Simulation summary

formula, symmetry, functional, remark, energy of mixing from AlSb and AlAs in the F-43m structure [meV/atom]
ordered AlSb₀.₅As₀.₅, No. 115, GGA-PBEsol, doubtful: it includes the strain energy of another functional's geometry, 33.00